Computed values

formula & space group & functional & result \\
\hline
rhombohedral Sc$_{4}$IrCu$_{2}$Zn & R-3m, rhombohedral & GGA-PBEsol & single-crystal elastic constant C33 194.2 GPa; single-crystal elastic constant C44 40.14 GPa; isotropic Poisson ratio (VRH) 0.314; polycrystalline longitudinal sound velocity 4.954 km s⁻¹; transverse wave speed c$_{T}$ in a polycrystalline solid 2.581 km s⁻¹; Debye temperature Θ$_{D}$ from the average sound velocity 335.6 K \\
tetragonal CsKMg$_{2}$Sb$_{2}$ & P4mm, tetragonal & r²SCAN & single-crystal elastic constant C33 20.91 GPa; single-crystal elastic constant C44 6.80 GPa; isotropic Poisson ratio (VRH) 0.242; polycrystalline longitudinal sound velocity 3.050 km s⁻¹; transverse wave speed c$_{T}$ in a polycrystalline solid 1.779 km s⁻¹; Debye temperature Θ$_{D}$ from the average sound velocity 179.4 K \\
rhombohedral Sc$_{4}$PdNi$_{2}$Zn & R-3m, rhombohedral & GGA-PBEsol & single-crystal elastic constant C33 172.6 GPa; single-crystal elastic constant C44 31.09 GPa; isotropic Poisson ratio (VRH) 0.352; polycrystalline longitudinal sound velocity 5.181 km s⁻¹; transverse wave speed c$_{T}$ in a polycrystalline solid 2.479 km s⁻¹; Debye temperature Θ$_{D}$ from the average sound velocity 326.1 K \\
trigonal Ru$_{4}$IrNi$_{2}$ & P3m1, trigonal & HSE06 & single-crystal elastic constant C33 579.9 GPa; single-crystal elastic constant C44 104.1 GPa; isotropic Poisson ratio (VRH) 0.303 \\
tetragonal YSc$_{2}$InC & P4/mmm, tetragonal & vdW-DF2 & single-crystal elastic constant C33 179.0 GPa; single-crystal elastic constant C44 58.20 GPa; isotropic Poisson ratio (VRH) 0.191; polycrystalline longitudinal sound velocity 5.981 km s⁻¹; transverse wave speed c$_{T}$ in a polycrystalline solid 3.697 km s⁻¹; Debye temperature Θ$_{D}$ from the average sound velocity 437.0 K \\
Sr2RhAgN & P4/mmm & LDA & single-crystal elastic constant C33 333.2 GPa; single-crystal elastic constant C44 29.15 GPa; isotropic Poisson ratio (VRH) 0.289; polycrystalline longitudinal sound velocity 4.729 km s⁻¹; transverse wave speed c$_{T}$ in a polycrystalline solid 2.576 km s⁻¹; Debye temperature Θ$_{D}$ from the average sound velocity 311.9 K \\
tetragonal Ba$_{2}$MgS$_{2}$I$_{2}$ & I4/mmm, tetragonal & r²SCAN & single-crystal elastic constant C33 47.72 GPa; single-crystal elastic constant C44 14.38 GPa; isotropic Poisson ratio (VRH) 0.258; polycrystalline longitudinal sound velocity 3.639 km s⁻¹; transverse wave speed c$_{T}$ in a polycrystalline solid 2.079 km s⁻¹; Debye temperature Θ$_{D}$ from the average sound velocity 216.5 K \\
tetragonal Hf$_{4}$NbC$_{2}$N$_{3}$ & I4mm, tetragonal & GGA-PBEsol & single-crystal elastic constant C33 600.7 GPa; single-crystal elastic constant C44 144.2 GPa; isotropic Poisson ratio (VRH) 0.233; polycrystalline longitudinal sound velocity 6.433 km s⁻¹; transverse wave speed c$_{T}$ in a polycrystalline solid 3.796 km s⁻¹; Debye temperature Θ$_{D}$ from the average sound velocity 554.6 K \\
CaPd3Au2 & R-3m & GGA-PBEsol & single-crystal elastic constant C33 210.2 GPa; single-crystal elastic constant C44 35.40 GPa; isotropic Poisson ratio (VRH) 0.378; polycrystalline longitudinal sound velocity 3.800 km s⁻¹; transverse wave speed c$_{T}$ in a polycrystalline solid 1.682 km s⁻¹; Debye temperature Θ$_{D}$ from the average sound velocity 220.8 K \\
tetragonal ordered CoGe$_{0.2}$Si$_{0.8}$ & P4/m, tetragonal & GGA-PBEsol & single-crystal elastic constant C33 344.5 GPa; single-crystal elastic constant C44 54.58 GPa; isotropic Poisson ratio (VRH) 0.400; polycrystalline longitudinal sound velocity 5.886 km s⁻¹; transverse wave speed c$_{T}$ in a polycrystalline solid 2.399 km s⁻¹; Debye temperature Θ$_{D}$ from the average sound velocity 365.9 K \\
tetragonal RhNiCu$_{4}$ & P4/mmm, tetragonal & LDA & single-crystal elastic constant C33 251.6 GPa; single-crystal elastic constant C44 128.3 GPa; isotropic Poisson ratio (VRH) 0.350; polycrystalline longitudinal sound velocity 5.639 km s⁻¹; transverse wave speed c$_{T}$ in a polycrystalline solid 2.709 km s⁻¹; Debye temperature Θ$_{D}$ from the average sound velocity 405.1 K \\
hexagonal BaMo$_{3}$Te$_{3}$ & P6$_{3}$/m, hexagonal & GGA-PBEsol & single-crystal elastic constant C33 195.4 GPa; single-crystal elastic constant C44 41.80 GPa; isotropic Poisson ratio (VRH) 0.260; polycrystalline longitudinal sound velocity 3.611 km s⁻¹; transverse wave speed c$_{T}$ in a polycrystalline solid 2.057 km s⁻¹; Debye temperature Θ$_{D}$ from the average sound velocity 232.6 K \\